First-principles data

Formula	Space group	System	Method	Remark	CBM effective mass [m_e]	expt.
rhombohedral barium titanium oxide	-	-0.8% biaxial strain in the (10-10) plane	SCAN	-	1.17	BaTiO3 (P4mm): electron mass = 6.5 m_e (n-type)
monoclinic B4N3P	Cm	+2.4% shear strain between [010] and [100]	DFT-PBE	doubtful	0.45	-
rhombohedral ordered AlP0.75As0.25	R3m	+4.5% shear strain between [0001] and [11-20]	DFT-r2SCAN	-	0.34	-
Sr2HfSnO6	Fm-3m	on the lattice of Sr2HfGeO6	DFT-r2SCAN	-	0.56	-
trigonal ordered GaSe0.5S0.5	P3m1	-1.5% biaxial strain in the (0001) plane	optB88-vdW	doubtful	0.40	-
MgSnO2	-	2D form, -1% biaxial strain in its plane	DFT-r2SCAN	-	0.67	-
H4MnO2Br2	C2/m	+3% uniaxial strain along [010], other dimensions held	r2SCAN+rVV10	not the ground state; doubtful	1.90	-
trigonal MnLu2GeTe5	P3m1	-	DFT-PBEsol	doubtful: the gap is so narrow that the bands may be inverted	0.59	-
Sc3InAlN5	I4mm	+1% biaxial strain in the (110) plane	DFT-PBEsol	doubtful: the gap is so narrow that the bands may be inverted	0.24	-
monoclinic Ga5InN6	Cm	-	DFT-PBEsol	-	0.14	-
orthorhombic ZrLuNO2	Pmma	-	DFT-r2SCAN	-	0.40	-
rhombohedral ordered YSc0.5Ga0.5N2	R3m	-	r2SCAN+rVV10	-	0.33	-